{"formula": "Sr5La6Ta4O24", "sg": "C2/c", "xc": "HSE06", "calculated least direct gap [eV]": 5.09, "calculated band gap with spin-orbit coupling [eV]": 5.06, "calculated least direct gap with spin-orbit coupling [eV]": 5.06}
{"formula": "V2CoPd", "sg": "P4/mmm", "xc": "r2SCAN + SOC", "orbital moments (spins along [1 −1 0], V) [μB]": -0.003, "orbital moments (spins along [1 −1 0], Co) [μB]": 0.038, "orbital moments (spins along [1 −1 0], Pd) [μB]": 0.007, "orbital moments (spins along c, V) [μB]": -0.010, "orbital moments (spins along c, Co) [μB]": 0.049, "orbital moments (spins along c, Pd) [μB]": 0.002}
{"formula": "hexagonal MoP2Rh", "sg": "P63/mmc, No. 194", "xc": "r2SCAN", "formation energy [eV/atom]": -0.68}
{"formula": "monoclinic Ba2O6OsTl", "sg": "C2/m, No. 12", "xc": "r2SCAN", "calculated band gap [eV]": 0.00}
{"formula": "tetragonal MnSe5Zn4", "sg": "I-4, No. 82", "xc": "r2SCAN+rVV10", "field gradient Vzz (Zn) [×10²¹ V/m²]": -0.34, "field gradient's asymmetry (Zn)": 0.71, "quadrupole coupling size (Zn) [MHz]": 1.01, "highest NQR line (Zn) [MHz]": 0.280, "field gradient Vzz (Mn) [×10²¹ V/m²]": -0.148, "field gradient's asymmetry (Mn)": 0.00}
{"formula": "rhombohedral I6In2PrTl", "sg": "R3, No. 146", "xc": "r2SCAN+rVV10", "distance to the next valence band [eV]": 0.35}
{"formula": "monoclinic CoPTa2", "sg": "P21/m, No. 11", "xc": "r2SCAN", "electrons per atom (filled shells, Ta 5d)": 4.1, "band centre from the Fermi level (filled shells, Ta 5d) [eV]": -2.98, "electrons per atom (filled shells, Co 3d)": 7.9, "band centre from the Fermi level (filled shells, Co 3d) [eV]": -2.32, "electrons per atom (filled shells, P 3p)": 3.7, "band centre from the Fermi level (filled shells, P 3p) [eV]": -5.56}
{"formula": "monoclinic Ba2HoPaSb4", "sg": "P2/m, No. 10", "xc": "HSE06", "remark": "4f levels left out", "calculated least direct gap [eV]": 0.35}
{"formula": "tetragonal Ga4IrRh", "sg": "I41/amd, No. 141", "xc": "r2SCAN", "formation energy [eV/atom]": -0.46}
{"formula": "HfRu3C", "sg": "Pm-3m", "xc": "r2SCAN", "volume [Å³/atom]": 13.4}
{"formula": "SrIn2P2", "sg": "P63/mmc", "xc": "r2SCAN+rVV10", "formation energy [eV/atom]": -0.78}
{"formula": "Eu2Sn3O8", "sg": "C2/m", "xc": "r2SCAN", "volume [Å³/atom]": 14.8}